Q: What does r2SCAN meta-GGA give for InTaF6 in Fm-3m, no. 225?
A: The magnetic moment is 0.00 μB/atom.

Task: estimate the r²SCAN+rVV10 result for AlSb in I-43d, no. 220.
Answer: magnetic moment 0.00 μB/atom

Q: What does r2SCAN meta-GGA give for Cu3Au-type Sc3In?
A: The magnetic moment is 0.47 μB/atom.
Measurements on Sc3In (hexagonal, P63/mmc) find a saturation moment per atom of 0.045 μB.

Task: estimate the r2SCAN meta-GGA result for LiTiFeH6 in F-43m, no. 216.
Answer: magnetic moment 0.11 μB/atom

Task: estimate the r²SCAN+rVV10 result for Pb5I2F8 in R3m, no. 160.
Answer: magnetic moment 0.00 μB/atom

Task: estimate the r2SCAN meta-GGA result for Ca2Ni3Ge in R-3m.
Answer: magnetic moment 0.00 μB/atom

Task: estimate the r2SCAN meta-GGA result for LuW2B6 in P6/mmm, no. 191.
Answer: magnetic moment 0.00 μB/atom

Q: What does r²SCAN+rVV10 give for TlTeBrF6 in R3m?
A: The magnetic moment is 0.00 μB/atom.